Calculated properties

G-phase MnAl$_{12}$, Sb$_\text{Mn}$, 1 out of 4; DFT-r2SCAN; substitution energy: 4.5 eV
TiV2C (space group Cmcm), (010) surface, 8.6 Å film; rMS-RPBEl (remark: doubtful: it includes the strain energy of another functional's geometry); surface energy: 2.6 J/m2
Zr$_{4}$Ta$_{2}$C$_{5}$ (space group C2/m, No. 12); BLYP (remark: doubtful: it includes the strain energy of another functional's geometry); energy of formation: -0.9 eV/atom
zinc-blende ZnTe, Si$_\text{Zn}$, 1 out of 16; CAM-B3LYP; computed widest gap near the Fermi level: 3.762 eV; computed gap between filled and empty levels: 3.762 eV; vs experiment: undoped ZnTe (F-43m): band gap 2.3 eV (bulk)